Simulation summary

According to r2SCAN+rVV10, the (010) surface of PdCu4 in C2/m (3.7 Å film) (remark: doubtful) has a work function of 4.84 eV.
According to DFT-LDA, Cd2HgMg2S4Se in Imm2 (remark: doubtful: it includes the strain energy of another functional's geometry) has an energy of mixing from Cd3Mg2S4Se and Hg3Mg2S4Se in the Imm2 structure of 3.356 meV/atom.
At the hybrid DFT (HSE06) level, a (001) film of Ta2Rh2In (slab thickness of about 8 Å, indexed in the ordered cell, Ta atoms nearest the surface replaced with Nb) shows a density of states within about 0.2 eV of the Fermi level of 0.848 states/eV per atom.
According to hybrid DFT (HSE06), neutral Cu at an interstitial site (Cu_i) in monoclinic MnGeCl4 in C2/m, #12 (36 atoms per supercell, pure elements as reference) (remark: doubtful: it includes the strain energy of another functional's geometry) has a formation energy of 2.89 eV.
According to vdW-DF-cx, S on the P site (SP) in trigonal Ga3AlPAs3 in P3m1, #156 (site fraction 1/4) (remark: doubtful) has a net spin moment of the cell of 0.231 μB and a largest spin moment on one atom of 0.030 μB.
At the BEEF-vdW level, a neutral missing Ni atom (VNi) (next to 4 Co, 2 Fe, 4 Ni and 2 Pd) in tetragonal FeCo2PdNi4 in P-4m2, #115 (32 atoms per supercell, pure elements as reference) (remark: doubtful: it includes the strain energy of another functional's geometry) shows a formation energy of 1.40 eV.
At the DFT (r2SCAN) level, a neutral In-on-Ir antisite (14-fold site) in Ir3RhIn4 in I4/mmm (32-atom cell) shows a mean outward shift of the defect site's first shell of neighbours of 0.045 Å and a largest shift of a host atom of 0.148 Å.
At the rVV10 level, rhombohedral Hg2Sb12Se7Te14 in R3, #146 (distant pair) shows a lattice constant a of 11.32 Å, a lattice constant c of 29.97 Å and a shortest distance between the two Hg atoms of 5.850 Å.
According to r2SCAN+D3(BJ), Au on the Mg site (AuMg) in tetragonal Rb3MgH5 in I4/mcm, #140 (site fraction 1/4) has a substitution energy of 1.28 eV.
According to N12, the (010) surface of monoclinic PbCdSn2Te4 in C2/m, #12 (film thickness 11.1 Å) has an electron affinity of 3.78 eV.
At the HISS level, the (10-11) surface of trigonal Sr2CN2F2 in P-3m1, #164 (film thickness 9.6 Å) shows an electron affinity of 0.86 eV.
According to PBEsol+DMFT, rhombohedral ordered Hf0.5Ti0.5C in R3m, #160 has a largest lasting moment of a d shell in the paramagnet of 0.041 μB and a largest instantaneous moment of a d shell of 1.477 μB.
At the r2SCAN+SOC level, the (100) surface of RaPo3 in P4/mbm (12.3 Å film) (remark: doubtful: it includes the strain energy of another functional's geometry) shows a surface energy of 0.26 J/m².
At the DFT (PBEsol) level, Ta2VMo3 in P4/mmm shows a lowest optical phonon at the zone centre (negative if imaginary) of 68.50 cm⁻¹.
According to hybrid DFT (HSE06), the (001) surface of orthorhombic ZnO in Pnma, #62 (film thickness 13.0 Å) has an electron affinity of 3.66 eV. In experiments on ZnO (P63mc), the electron affinity is 4.45 eV.
At the rVV10 level, a neutral missing I atom (VI) (site 2 of 2) in triclinic MoTlOI4 in P1, #1 (28 atoms per supercell, pure elements as reference) (remark: not the ground state) shows a formation energy of 1.88 eV.
According to mBEEF, orthorhombic KLiCu2Cl4 in I222, #23 (remark: doubtful: it includes the strain energy of another functional's geometry) has a formation energy of -1.38 eV per atom.
At the hybrid DFT (HSE06) level, La4FeCo3Sn4N4 in I-42m (remark: doubtful) shows a calculated band gap of 0.00 eV.
At the TM level, monoclinic Sn5BiSe6 in C2/m, #12 shows a density of states within about 0.4 eV of the Fermi level of 0.313 states/eV per atom.
At the WC level, a neutral missing K atom (VK) in cubic ordered Rb0.75K0.25H in Pm-3m, #221 (32 atoms per supercell, pure elements as reference) shows a formation energy of 2.86 eV.
At the DFT-LDA level, the (10-10) surface of Au5CuSn6 in P-31m (6.4 Å film) shows a density of states within about 0.2 eV of the Fermi level of 0.611 states/eV per atom.
According to DFT (PBEsol), monoclinic RhRu3Ni2 in Pm, #6 (remark: doubtful: it relaxed to a cell whose proportions differ from the given one's by over 8%) has a density of states within about 0.4 eV of the Fermi level of 1.320 states/eV per atom.
At the DFT (PBEsol) level, a (110) film of ScPd (ca. 9 Å thick, outermost scandium exchanged for yttrium) shows a mean distance to the nearest neighbour of 2.700 Å, a height between the outermost atoms of 8.603 Å and a distance from a replaced site to the nearest atom of the rest of the film of 2.719 Å.
At the rev-vdW-DF2 level, the (100) surface of TaWN in P4/nmm (4.6 Å film) shows a work function of 4.35 eV.